Calculated properties

compound, system, theory, remark, result
the gas-phase dissociation VO(NH2)3⁺ → VO(NH2)2⁺ + NH2, -, ωB97M-V//ωB97X-D3(BJ), not checked against measurements, dissociation energy at 0 K 2.42 eV
gaseous SiMe3(dmp)⁺, "doublet, rearranged, cation of: (3-dimethylaminopropyl)trimethylsilane", ωB97X-D3(BJ), -, shortest Si-C distance 1.853 Å; Si-N distance 1.910 Å
"silicon nitride Si-N scission by HF₂⁻ with NH₄⁺ (aqueous, cluster model Si(NHSiH₃)₂(OH)-NHSiH₃)", "3 further explicit waters, etchant at 1 mol/L, its parts already together, associative path", LC-ωPBE-D3(BJ)/SMD//B3LYP-D4, this method missed its lab check, "Gibbs energy of the reactant complex relative to the separated reactants (25 °C) 34.3 kJ/mol; Gibbs energy of the first transition state relative to the separated reactants (Si-F forms, 25 °C) 57.6 kJ/mol; Gibbs energy of the intermediate relative to the separated reactants (adduct, 25 °C) 2.8 kJ/mol; Gibbs energy of the second transition state relative to the separated reactants (Si-N breaks, 25 °C) 18.0 kJ/mol; Gibbs energy of the product complex relative to the separated reactants (25 °C) -22.4 kJ/mol"
low-density a-InGaZnO₄ (ρ = 5.53 g/cm³), "In atom (bonded to 6 O; to 5 O without the defect; 2.69 Å from the defect) at interstitial H (charge -1; as a hydroxyl; nearest metals In at 2.5 Å, In at 2.7 Å, Ga at 2.9 Å, In at 3.0 Å and Ga at 3.0 Å)", DFT (r2SCAN), "not checked against measurements; a learned potential made the glass; it may ionize in a larger cell; metals trap two of the electrons, and in HSE06 such forms are almost never as stable as charge +1; without the cell's charged background, about 0.2 eV higher per unit of positive charge; with the core hole its sign may differ", initial-state In 1s binding-energy shift (relative to its element's mean in the defect-free film) -0.46 eV; initial-state In 1s binding-energy shift (relative to the same atom without the defect) -0.57 eV